Simulation summary

## VSiO3 in C2/c
DFT-r2SCAN results
ΔEf: -2.71 eV atom⁻¹

## Hf₂Ta₂C₃ (hafnium tantalum carbide) in No. 12, (201) facet
DFT-r2SCAN results
work function φ: 3.74 eV